ScInSe2 [#160] | HSE06 hybrid DFT | E_form: -1.34 eV atom⁻¹
SrMgSi4 [P6/mmm] | DFT (PBEsol) | E_form: -0.16 eV atom⁻¹
MgAg2Cu [#139] | r2SCAN meta-GGA | E_form: -0.05 eV atom⁻¹
Cr4AgZnS8 [#216] | DFT-LDA (remark: doubtful: it includes the strain energy of another functional's geometry) | E_form: -0.69 eV atom⁻¹
Y5SiSe4 [#87] | MS1 (remark: doubtful: it includes the strain energy of another functional's geometry) | E_form: -1.72 eV atom⁻¹
Mg3PdZn [#12] | DFT (PBEsol) | E_form: -0.31 eV atom⁻¹
TaTiVSnS8 [#10] | BEEF-vdW | E_form: -0.89 eV atom⁻¹
Ru2IrCuAl2 [#123] | PET-MAD-S 1.6 (machine-learned potential) | E_form: -0.42 eV atom⁻¹
Ag3Cu2Al2 [R3m] | PET-MAD-S 1.6 (machine-learned potential) | E_form: 0.04 eV atom⁻¹
LaBiO2Te [#107] | BEEF-vdW (remark: doubtful: it includes the strain energy of another functional's geometry) | E_form: -1.98 eV atom⁻¹
BaCuPS4 [#82] | PET-OMat-S (machine-learned potential) | E_form: -0.83 eV atom⁻¹
Ca2Pd2Bi [C2/c] | HSE06 hybrid DFT (remark: doubtful: it includes the strain energy of another functional's geometry) | E_form: -0.87 eV atom⁻¹